DFT results

Compound, Functional, Remark, "Formation energy for q = 0, from elemental hcp Zr and α-S [eV]"
Zr_S point defect in suspended monolayer 2H-MoS2, HSE06 hybrid DFT, not checked against measurements, 2.05